Relaxed structures from a DFT study of interstitial O near the interface of amorphous HfO2 on monolayer MoS2

They can include metastable forms and reference structures, such as a clean host or a free molecule. Learned potentials proposed many of the starting structures, and made any amorphous part.

A periodic cell (H8Hf46Mo16O97S32), relaxed in r2SCAN+rVV10:
199
Lattice="12.6898 0 0 0 10.9897 0 0 0 19.6023" pbc="T T T"
S 10.883 6.935 1.441
S 12.479 9.741 1.45
S 7.657 1.469 1.533
S 10.882 1.483 1.525
S 9.285 4.17 1.52
S 12.493 4.173 1.526
S 1.353 6.947 1.468
S 4.503 6.984 1.521
S 7.706 6.953 1.45
S 2.956 9.725 1.496
S 6.101 9.724 1.52
S 9.299 9.764 1.47
S 1.379 1.471 1.553
S 2.968 4.195 1.599
S 6.076 4.203 1.559
S 4.516 1.518 1.746
Mo 9.292 6.042 3.014
Mo 12.459 6.039 3.032
Mo 6.135 6.086 3.046
Mo 1.347 8.775 3.014
Mo 7.716 8.779 3.01
Mo 10.893 8.787 2.982
Mo 2.888 0.48 3.147
Mo 6.142 0.474 3.145
Mo 12.457 0.545 3.071
Mo 9.277 0.571 3.061
Mo 1.365 3.291 3.142
Mo 7.69 3.308 3.099
Mo 10.882 3.299 3.089
Mo 2.92 6.075 3.076
Mo 4.528 8.795 3.074
Mo 4.542 3.411 3.241
S 9.315 9.675 4.534
S 10.851 1.451 4.635
S 9.297 4.243 4.626
S 12.445 4.245 4.646
S 1.32 6.977 4.605
S 4.539 6.976 4.622
S 7.742 6.982 4.58
S 10.862 6.969 4.55
S 2.882 9.605 4.643
S 6.18 9.605 4.648
S 12.455 9.668 4.562
S 1.317 1.436 4.671
S 7.698 1.472 4.661
S 2.889 4.338 4.691
S 6.202 4.364 4.654
S 4.505 0.895 4.93
O 4.594 2.438 5.124
H 9.02 10.085 6.684
H 11.241 7.416 6.982
O 2.467 2.001 7.227
H 9.013 3.392 7.161
O 12.051 2.555 7.335
O 11.881 10.64 7.263
H 6.282 5.415 7.426
O 12.123 7.49 7.369
O 9.133 10.769 7.354
O 6.707 6.284 7.537
Hf 10.71 1.175 7.551
O 1.57 4.738 7.61
O 3.624 6.599 7.615
O 5.321 3.871 7.806
O 4.291 9.765 7.83
O 8.936 2.789 7.921
O 1.888 9.752 7.964
Hf 3.081 0.487 8.322
O 5.155 1.067 8.256
Hf 1.025 2.827 8.346
Hf 3.578 4.708 8.264
O 10.999 4.961 8.348
Hf 12.64 9.266 8.408
O 7.549 8.95 8.478
Hf 0.083 5.795 8.569
Hf 3.238 8.19 8.639
Hf 6.573 2.569 8.657
Hf 5.964 10.185 8.85
O 1.279 7.485 9.061
O 7.484 0.648 9.25
O 1.015 1.083 9.301
Hf 7.187 7.013 9.26
O 10.455 0.691 9.446
O 9.099 6.407 9.425
O 10.689 8.822 9.409
Hf 9.083 10.035 9.408
O 2.962 3.172 9.574
O 7.46 4.382 9.562
Hf 9.591 4.374 9.616
O 5.28 8.052 9.576
O 0.576 4.233 9.909
O 3.676 5.535 10.147
O 3.148 0.154 10.325
O 12.174 6.521 10.447
O 0.424 9.677 10.362
O 5.932 2.514 10.522
O 11.108 3.165 10.584
O 3.041 8.265 10.77
O 5.772 10.548 10.783
Hf 10.197 7.328 10.943
O 8.425 8.515 10.851
O 8.543 2.627 11.013
O 6.486 6.2 11.097
Hf 1.146 0.494 11.196
Hf 0.862 7.908 11.18
Hf 10.296 1.542 11.327
Hf 4.602 6.937 11.305
O 8.862 10.906 11.318
Hf 7.089 1.04 11.428
Hf 2.914 3.974 11.434
O 10.24 5.314 11.386
Hf 6.828 4.138 11.556
Hf 12.184 4.65 11.64
Hf 4.018 10.159 11.86
O 1.495 5.416 11.965
O 1.771 2.279 12.09
O 11.626 8.24 12.133
O 12.031 0.733 12.208
O 4.861 4.242 12.269
O 5.225 8.575 12.487
O 2.055 10.218 12.494
Hf 8.248 9.275 12.764
O 6.841 2.414 13.041
O 8.184 4.657 13.034
O 9.268 7.371 12.991
O 1.493 7.863 13.04
O 4.522 0.594 13.057
O 3.743 6.532 13.148
O 7.124 10.859 13.185
O 9.796 1.67 13.307
O 12.296 3.555 13.371
O 9.943 9.809 13.528
O 12.184 6.129 13.649
O 2.771 4.002 13.678
Hf 1.779 6.051 13.993
Hf 11.17 0.333 14.148
Hf 1.314 2.572 14.142
Hf 11.05 7.919 14.064
O 6.013 5.934 14.193
Hf 8.526 2.997 14.286
Hf 5.021 7.732 14.338
Hf 4.63 4.448 14.441
Hf 8.048 6.266 14.393
O 7.182 8.299 14.396
Hf 1.595 9.432 14.388
Hf 5.887 0.868 14.452
O 12.245 9.564 14.562
O 1.699 0.519 14.67
O 3.551 9.081 14.841
O 4.779 2.485 15.134
O 9.99 6.15 15.135
Hf 11.56 4.76 15.173
O 0.93 4.542 15.325
O 12.437 1.739 15.353
O 1.365 7.512 15.385
O 7.515 1.771 15.544
O 10.179 3.252 15.466
O 7.804 4.509 15.512
O 3.428 5.801 15.478
O 5.704 10.282 15.671
O 10.173 0.516 15.821
O 9.908 8.697 15.884
O 2.256 2.574 16.111
O 11.982 6.541 16.402
O 5.243 7.78 16.366
O 7.844 6.91 16.474
O 5.281 4.483 16.602
Hf 7.083 8.876 16.588
O 1.634 9.656 16.65
Hf 1.271 0.699 16.72
Hf 3.893 9.494 16.85
Hf 11.216 2.072 17.043
Hf 4.226 2.443 17.099
Hf 10.163 7.094 17.107
O 11.825 4.074 17.163
Hf 0.817 7.713 17.248
O 8.07 10.513 17.177
O 3.335 0.51 17.298
Hf 1.218 3.966 17.294
Hf 7.191 5.052 17.327
O 12.064 0.104 17.416
Hf 3.797 5.97 17.447
Hf 10.249 10.167 17.367
Hf 7.737 1.538 17.513
O 1.617 5.907 17.849
O 3.062 7.896 17.805
O 5.79 1.551 17.926
O 11.596 8.447 17.937
O 0.535 2.196 18.015
O 3.24 3.981 18.056
O 5.649 9.414 18.144
O 9.738 1.263 18.201
O 7.816 3.422 18.151
O 9.166 5.638 18.222
O 8.937 8.484 18.253
O 5.666 6.081 18.513
H 5.844 10.283 18.527
H 9.543 4.846 18.622
H 5.826 6.902 18.994
H 8.793 8.29 19.184

A periodic cell (H8Hf46Mo16O97S32), relaxed in r2SCAN+rVV10:
199
Lattice="12.6898 0 0 0 10.9897 0 0 0 19.6023" pbc="T T T"
S 10.696 7.312 1.435
S 1.187 7.357 1.435
S 9.106 10.116 1.416
S 12.306 10.137 1.392
S 1.227 1.887 1.509
S 7.519 1.858 1.489
S 10.719 1.878 1.48
S 9.108 4.576 1.51
S 12.287 4.593 1.479
S 4.362 7.345 1.516
S 7.496 7.303 1.484
S 5.935 10.119 1.497
S 2.814 10.151 1.479
S 4.378 1.917 1.586
S 5.907 4.547 1.602
S 2.835 4.576 1.715
Mo 10.719 9.18 2.937
Mo 9.124 0.934 3.008
Mo 12.305 0.942 3.014
Mo 9.114 6.426 3.029
Mo 12.286 6.444 3.011
Mo 1.18 9.214 2.967
Mo 7.532 9.165 2.995
Mo 5.971 0.916 3.081
Mo 2.786 0.96 3.096
Mo 1.113 3.695 3.105
Mo 7.565 3.672 3.086
Mo 10.695 3.69 3.059
Mo 5.94 6.422 3.098
Mo 2.737 6.522 3.077
Mo 4.371 9.184 3.052
Mo 4.436 3.645 3.278
S 10.7 7.384 4.539
S 9.144 10.058 4.485
S 12.284 10.083 4.505
S 1.163 1.847 4.62
S 7.575 1.819 4.626
S 10.697 1.809 4.597
S 9.141 4.619 4.627
S 12.206 4.637 4.628
S 4.353 7.37 4.635
S 7.553 7.37 4.598
S 1.132 7.462 4.575
S 2.755 10.086 4.594
S 5.983 10.055 4.609
S 4.421 1.731 4.686
S 6.088 4.617 4.679
S 2.256 4.944 4.867
O 3.579 4.18 5.221
H 9.007 9.989 6.699
H 11.297 7.23 7.037
O 2.495 1.771 7.198
H 9.079 3.252 7.184
O 11.962 10.493 7.326
O 12.133 2.413 7.357
H 6.403 5.258 7.418
O 12.185 7.3 7.409
O 9.217 10.636 7.379
O 6.784 6.145 7.54
O 3.686 6.45 7.533
Hf 10.791 1.039 7.576
O 1.643 4.555 7.638
O 5.427 3.691 7.744
O 4.359 9.575 7.835
O 9.012 2.65 7.943
O 1.96 9.545 7.989
Hf 3.682 4.559 8.167
Hf 3.139 0.28 8.313
O 5.211 0.895 8.251
Hf 1.127 2.643 8.347
O 11.099 4.776 8.408
Hf 0.022 9.091 8.444
O 7.611 8.82 8.477
Hf 0.17 5.625 8.594
Hf 6.64 2.408 8.659
Hf 3.328 7.982 8.664
Hf 6.019 10.035 8.863
O 1.365 7.294 9.088
O 7.543 0.509 9.258
O 1.094 0.914 9.319
Hf 7.248 6.888 9.263
O 9.163 6.256 9.429
O 10.747 8.685 9.425
Hf 9.145 9.905 9.421
O 10.516 0.569 9.463
O 3.08 3.021 9.502
O 7.509 4.236 9.561
Hf 9.641 4.228 9.647
O 5.334 7.875 9.591
O 0.766 4.065 10.015
O 3.695 5.439 10.042
O 3.218 10.953 10.316
O 12.212 6.366 10.439
O 0.507 9.494 10.388
O 5.982 2.377 10.522
O 11.193 3.039 10.603
O 3.111 8.076 10.824
O 8.482 8.386 10.848
O 5.853 10.4 10.798
Hf 10.248 7.193 10.949
O 8.611 2.501 11.015
O 6.576 6.076 11.096
Hf 1.209 0.324 11.214
Hf 0.944 7.705 11.207
Hf 10.362 1.418 11.341
Hf 2.828 3.873 11.314
O 8.922 10.782 11.325
Hf 7.144 0.915 11.436
O 10.284 5.176 11.416
Hf 4.656 6.693 11.353
Hf 6.854 4.019 11.544
Hf 12.224 4.533 11.667
Hf 4.087 9.969 11.846
O 1.533 5.414 11.952
O 1.817 2.145 12.066
O 11.682 8.086 12.135
O 12.091 0.592 12.217
O 4.857 4.282 12.168
O 5.317 8.4 12.459
O 2.142 10.096 12.521
Hf 8.3 9.16 12.763
O 4.591 0.417 13.049
O 6.859 2.317 13.031
O 8.21 4.545 13.033
O 9.315 7.254 12.993
O 1.524 7.765 13.081
O 3.787 6.44 13.234
O 7.202 10.762 13.206
O 9.851 1.559 13.314
O 12.359 3.439 13.373
O 10.002 9.687 13.525
O 2.793 3.907 13.612
O 12.233 6.007 13.667
Hf 1.817 5.946 14.019
Hf 1.375 2.459 14.133
Hf 11.102 7.809 14.064
Hf 11.224 0.215 14.161
O 6.057 5.832 14.205
Hf 8.571 2.891 14.279
Hf 5.103 7.657 14.343
Hf 5.921 0.758 14.447
Hf 4.642 4.368 14.408
Hf 8.1 6.154 14.396
O 7.25 8.195 14.405
Hf 1.654 9.322 14.41
O 12.298 9.45 14.573
O 1.756 0.412 14.673
O 3.612 8.977 14.85
O 4.819 2.401 15.098
O 10.043 6.057 15.142
Hf 11.604 4.655 15.193
O 12.489 1.63 15.345
O 0.971 4.424 15.328
O 1.43 7.399 15.418
O 7.561 1.668 15.531
O 10.225 3.147 15.462
O 7.866 4.407 15.518
O 3.425 5.606 15.524
O 5.764 10.167 15.674
O 10.218 0.411 15.824
O 9.955 8.604 15.9
O 2.316 2.475 16.101
O 12.037 6.429 16.425
O 5.298 7.67 16.369
O 7.896 6.812 16.485
O 5.332 4.374 16.616
Hf 7.144 8.775 16.6
Hf 1.335 0.596 16.718
O 1.695 9.552 16.665
Hf 3.953 9.382 16.86
Hf 11.274 1.963 17.037
Hf 4.285 2.356 17.084
Hf 10.222 7.004 17.115
O 11.875 3.962 17.173
O 8.12 10.414 17.194
O 3.401 0.409 17.284
Hf 1.275 3.862 17.296
Hf 7.234 4.957 17.328
Hf 0.876 7.605 17.279
O 12.121 0.001 17.408
Hf 10.304 10.07 17.381
Hf 7.792 1.444 17.497
Hf 3.841 5.846 17.473
O 3.116 7.783 17.812
O 5.848 1.457 17.903
O 1.663 5.793 17.889
O 11.661 8.352 17.946
O 0.594 2.089 18.006
O 7.87 3.329 18.148
O 3.289 3.859 18.082
O 9.794 1.162 18.199
O 9.228 5.537 18.206
O 5.716 9.278 18.161
O 9.01 8.395 18.282
O 5.705 6.002 18.531
H 9.611 4.733 18.576
H 5.918 10.127 18.58
H 5.857 6.846 18.976
H 8.858 8.181 19.208

A periodic cell (H8Hf46Mo16O97S32), relaxed in r2SCAN+rVV10:
199
Lattice="12.6898 0 0 0 10.9897 0 0 0 19.6023" pbc="T T T"
S 1.366 1.508 1.511
S 4.518 1.516 1.515
S 7.688 1.51 1.486
S 10.89 1.517 1.514
S 6.106 4.245 1.504
S 9.305 4.228 1.503
S 12.476 4.237 1.506
S 2.943 4.251 1.541
S 1.373 6.994 1.497
S 4.508 7.019 1.529
S 7.693 6.994 1.469
S 10.89 6.977 1.458
S 2.959 9.763 1.5
S 6.105 9.767 1.515
S 9.301 9.778 1.473
S 12.493 9.756 1.46
Mo 9.282 0.598 3.041
Mo 7.704 3.34 3.049
Mo 6.119 6.091 3.046
Mo 9.29 6.084 3.022
Mo 12.47 6.081 3.046
Mo 1.37 8.829 3.041
Mo 7.702 8.83 3.022
Mo 10.899 8.822 2.997
Mo 2.94 0.594 3.075
Mo 6.113 0.598 3.067
Mo 12.468 0.575 3.055
Mo 1.358 3.331 3.087
Mo 4.535 3.338 3.083
Mo 10.886 3.341 3.078
Mo 2.946 6.087 3.082
Mo 4.534 8.844 3.074
S 9.307 9.717 4.536
S 1.335 1.485 4.619
S 4.529 1.503 4.635
S 7.7 1.513 4.616
S 10.855 1.484 4.619
S 2.955 4.254 4.648
S 6.134 4.272 4.613
S 9.285 4.271 4.61
S 12.463 4.271 4.631
S 1.356 7.006 4.62
S 4.55 7.008 4.623
S 7.716 7.011 4.581
S 10.865 7.005 4.566
S 2.939 9.746 4.627
S 6.138 9.746 4.622
S 12.468 9.715 4.574
H 8.97 10.082 6.686
H 11.192 7.312 7.108
O 2.434 1.846 7.211
O 4.935 3.28 7.232
H 8.873 3.386 7.174
O 12.09 2.509 7.329
H 6.511 5.671 7.252
O 11.892 10.606 7.312
O 9.14 10.762 7.346
O 12.097 7.411 7.433
Hf 10.725 1.15 7.531
O 3.65 6.532 7.505
O 6.928 6.51 7.487
O 1.593 4.673 7.622
O 4.284 9.605 7.833
O 8.825 2.789 7.94
O 5.736 4.278 8.016
O 1.886 9.616 7.959
O 5.12 0.865 8.23
Hf 3.597 4.667 8.184
Hf 3.034 0.315 8.297
Hf 1.067 2.744 8.335
O 11.071 4.861 8.377
Hf 12.631 9.2 8.441
Hf 6.451 2.336 8.534
O 7.592 8.926 8.506
Hf 0.117 5.732 8.595
Hf 3.271 8.036 8.666
Hf 5.947 10.009 8.882
O 1.312 7.397 9.084
O 7.449 0.611 9.222
O 1.016 1.019 9.308
O 10.432 0.723 9.429
O 9.264 6.464 9.373
Hf 7.295 6.934 9.35
O 10.714 8.858 9.449
Hf 9.087 10.035 9.401
O 3.04 3.151 9.509
Hf 9.601 4.385 9.641
O 5.309 7.966 9.603
O 7.546 4.657 9.67
O 0.719 4.18 10.012
O 3.605 5.595 10.042
O 3.142 0.078 10.299
O 5.954 2.541 10.409
O 12.169 6.489 10.442
O 0.469 9.608 10.374
O 11.14 3.175 10.602
O 3.061 8.208 10.822
O 5.781 10.524 10.792
O 8.436 8.494 10.854
O 8.543 2.653 10.97
Hf 10.23 7.339 10.966
Hf 1.135 0.444 11.209
O 6.522 6.26 11.232
Hf 0.906 7.829 11.207
Hf 10.288 1.557 11.309
Hf 2.77 3.998 11.326
O 8.842 10.916 11.298
Hf 7.075 1.052 11.395
O 10.235 5.315 11.42
Hf 4.595 6.812 11.372
Hf 6.817 4.176 11.53
Hf 12.17 4.657 11.67
Hf 4.014 10.097 11.839
O 1.475 5.533 11.96
O 1.756 2.264 12.061
O 4.792 4.405 12.14
O 11.662 8.221 12.15
O 12.014 0.715 12.189
O 5.23 8.539 12.473
O 2.067 10.217 12.515
Hf 8.237 9.285 12.758
O 4.51 0.552 13.036
O 6.794 2.442 12.984
O 8.163 4.665 13.027
O 9.276 7.383 13.002
O 1.489 7.879 13.083
O 7.132 10.891 13.171
O 9.781 1.682 13.286
O 3.737 6.55 13.252
O 12.301 3.555 13.372
O 9.94 9.816 13.508
O 2.737 4.023 13.609
O 12.174 6.125 13.672
Hf 1.756 6.062 14.024
Hf 11.159 0.344 14.138
Hf 1.32 2.574 14.132
Hf 11.047 7.93 14.073
O 6 5.957 14.22
Hf 8.508 3.005 14.262
Hf 5.049 7.789 14.35
Hf 5.856 0.867 14.424
Hf 4.587 4.494 14.406
Hf 8.045 6.272 14.385
O 7.197 8.315 14.399
Hf 1.587 9.441 14.408
O 12.235 9.584 14.567
O 1.703 0.527 14.672
O 3.537 9.078 14.861
O 4.76 2.515 15.079
O 9.984 6.161 15.143
Hf 11.542 4.761 15.19
O 12.433 1.741 15.341
O 0.91 4.534 15.325
O 10.162 3.251 15.45
O 1.345 7.516 15.417
O 7.495 1.778 15.502
O 7.81 4.516 15.502
O 3.356 5.718 15.527
O 5.699 10.26 15.631
O 10.162 0.523 15.81
O 9.912 8.705 15.882
O 2.257 2.587 16.096
O 11.97 6.527 16.441
O 5.233 7.78 16.385
O 7.838 6.919 16.472
O 5.275 4.482 16.592
Hf 7.077 8.884 16.598
Hf 1.273 0.708 16.717
O 1.625 9.663 16.67
Hf 3.879 9.493 16.863
Hf 11.212 2.07 17.033
Hf 4.228 2.465 17.06
Hf 10.149 7.103 17.112
O 11.814 4.064 17.166
O 8.065 10.524 17.157
O 3.338 0.521 17.278
Hf 1.215 3.971 17.292
Hf 7.183 5.056 17.314
Hf 0.805 7.712 17.279
O 12.057 0.113 17.41
Hf 10.245 10.175 17.363
Hf 7.739 1.55 17.471
Hf 3.785 5.96 17.466
O 3.049 7.893 17.817
O 5.793 1.552 17.872
O 1.604 5.902 17.883
O 11.581 8.459 17.946
O 0.54 2.199 18.008
O 7.813 3.425 18.134
O 3.238 3.97 18.059
O 5.641 9.457 18.136
O 9.731 1.266 18.189
O 9.151 5.648 18.225
O 8.916 8.499 18.25
O 5.661 6.067 18.517
H 5.828 10.34 18.491
H 9.527 4.857 18.629
H 5.824 6.87 19.026
H 8.772 8.303 19.181

A periodic cell (H8Hf46Mo16O97S32, charge +1, net moment 1 μB), relaxed in r2SCAN+rVV10:
199
Lattice="12.6898 0 0 0 10.9897 0 0 0 19.6023" pbc="T T T"
S 8.13 0.66 1.512
S 11.341 0.688 1.509
S 0.28 3.459 1.526
S 9.759 3.477 1.495
S 1.841 0.681 1.566
S 4.976 0.679 1.599
S 3.424 3.447 1.611
S 6.539 3.467 1.628
S 1.863 6.187 1.598
S 8.125 6.198 1.616
S 11.345 6.196 1.551
S 0.257 8.92 1.561
S 3.433 8.918 1.621
S 6.564 8.897 1.632
S 9.75 8.905 1.601
S 4.981 6.182 1.693
Mo 8.198 2.506 3.048
Mo 11.349 2.548 3.041
Mo 1.825 2.518 3.125
Mo 0.244 5.271 3.107
Mo 9.75 5.279 3.105
Mo 11.357 8.016 3.124
Mo 0.228 10.767 3.097
Mo 6.572 10.758 3.136
Mo 9.743 10.777 3.076
Mo 4.969 2.493 3.177
Mo 3.406 5.26 3.202
Mo 6.584 5.291 3.219
Mo 1.827 8.017 3.151
Mo 4.988 8.008 3.22
Mo 8.166 8.011 3.183
Mo 3.401 10.753 3.162
S 8.177 0.716 4.622
S 11.313 0.743 4.598
S 0.224 3.438 4.633
S 6.649 3.361 4.633
S 9.772 3.424 4.618
S 1.784 0.687 4.675
S 4.992 0.666 4.723
S 3.383 3.411 4.728
S 1.791 6.189 4.704
S 8.209 6.181 4.738
S 11.342 6.173 4.658
S 3.381 8.934 4.738
S 0.231 8.958 4.671
S 6.595 8.951 4.744
S 9.781 8.963 4.678
S 4.985 6.175 4.782
O 6.869 3.172 6.104
H 9.118 10.136 6.732
O 2.26 2.194 7.187
H 8.948 3.498 7.196
H 10.964 7.618 7.166
O 11.887 2.737 7.302
O 11.775 10.805 7.259
O 9.063 10.891 7.328
H 6.123 5.683 7.391
O 11.901 7.692 7.384
O 6.576 6.542 7.47
Hf 10.59 1.336 7.605
O 1.392 4.951 7.565
O 3.45 6.862 7.556
O 5.081 4.165 7.834
O 4.145 10.012 7.794
O 8.912 2.951 7.998
O 1.747 9.975 7.967
O 4.994 1.313 8.206
Hf 2.924 0.717 8.311
Hf 0.851 3.044 8.331
Hf 3.372 4.992 8.289
O 10.85 5.171 8.324
Hf 12.5 9.453 8.434
Hf 6.404 2.83 8.516
O 7.401 9.167 8.47
Hf 12.61 6.014 8.56
Hf 3.096 8.435 8.625
Hf 5.825 10.429 8.813
O 1.133 7.701 9.04
O 7.35 0.87 9.185
Hf 7.039 7.231 9.227
O 0.839 1.313 9.297
O 8.951 6.63 9.418
O 10.538 9.028 9.412
Hf 8.929 10.236 9.42
O 10.357 0.86 9.478
O 7.318 4.61 9.479
O 5.126 8.278 9.544
O 2.785 3.408 9.555
Hf 9.441 4.58 9.599
O 0.433 4.469 9.894
O 3.477 5.804 10.15
O 2.986 0.402 10.31
O 5.809 2.755 10.434
O 12.015 6.745 10.434
O 0.287 9.891 10.374
O 10.979 3.379 10.565
O 5.613 10.795 10.737
O 2.892 8.511 10.76
O 8.273 8.744 10.849
Hf 10.043 7.542 10.948
O 8.413 2.882 10.996
O 6.322 6.417 11.046
Hf 0.987 0.727 11.194
Hf 0.719 8.112 11.183
O 8.704 0.161 11.301
Hf 10.148 1.776 11.33
Hf 4.454 7.187 11.297
Hf 6.931 1.291 11.366
Hf 2.746 4.213 11.421
O 10.091 5.526 11.383
Hf 6.67 4.364 11.496
Hf 12.032 4.876 11.629
Hf 3.868 10.411 11.839
O 1.335 5.676 11.953
O 1.607 2.527 12.081
O 11.48 8.465 12.126
O 11.884 0.971 12.217
O 4.705 4.485 12.237
O 5.08 8.824 12.464
O 1.918 10.478 12.496
Hf 8.103 9.533 12.755
O 4.363 0.856 13.029
O 6.693 2.659 12.991
O 8.002 4.916 13.007
O 9.122 7.619 12.984
O 1.352 8.12 13.039
O 6.955 0.117 13.141
O 3.602 6.781 13.149
O 9.652 1.92 13.303
O 12.146 3.806 13.37
O 9.802 10.065 13.518
O 2.617 4.26 13.66
O 12.044 6.382 13.651
Hf 1.629 6.304 13.988
Hf 1.167 2.827 14.137
Hf 10.909 8.168 14.057
Hf 11.028 0.583 14.151
Hf 8.379 3.262 14.246
O 5.863 6.199 14.196
Hf 4.882 8.002 14.326
Hf 5.737 1.129 14.413
Hf 4.481 4.71 14.412
Hf 7.9 6.521 14.374
O 7.038 8.562 14.386
Hf 1.457 9.691 14.384
O 12.103 9.813 14.565
O 1.558 0.778 14.671
O 3.414 9.349 14.835
O 4.642 2.756 15.117
O 9.84 6.411 15.125
Hf 11.41 5.019 15.166
O 0.781 4.798 15.32
O 12.296 1.999 15.351
O 1.238 7.769 15.383
O 7.366 2.037 15.5
O 10.026 3.513 15.454
O 7.663 4.768 15.5
O 3.277 6.04 15.478
O 5.569 10.562 15.669
O 10.022 0.79 15.821
O 9.749 8.971 15.882
O 2.122 2.841 16.109
O 11.828 6.825 16.379
O 5.107 8.063 16.356
O 7.706 7.176 16.468
O 5.141 4.742 16.617
Hf 6.948 9.15 16.578
Hf 1.138 0.961 16.717
O 1.501 9.917 16.65
Hf 3.759 9.761 16.845
Hf 11.077 2.336 17.034
Hf 4.094 2.719 17.087
Hf 10.008 7.364 17.094
O 11.681 4.339 17.161
Hf 0.668 7.98 17.236
O 7.928 10.793 17.169
O 3.206 0.779 17.299
Hf 1.075 4.23 17.287
Hf 7.052 5.321 17.309
O 11.925 0.362 17.404
Hf 3.652 6.231 17.436
Hf 10.106 10.434 17.357
Hf 7.61 1.817 17.463
O 1.456 6.178 17.845
O 2.93 8.158 17.808
O 5.671 1.84 17.919
O 0.398 2.456 18.013
O 11.434 8.705 17.95
O 7.689 3.695 18.149
O 3.094 4.254 18.07
O 9.604 1.532 18.21
O 9.045 5.899 18.223
O 5.519 9.685 18.167
O 8.766 8.765 18.252
O 5.538 6.414 18.491
H 5.719 10.563 18.527
H 9.427 5.08 18.559
H 5.688 7.3 18.849
H 8.668 8.577 19.191
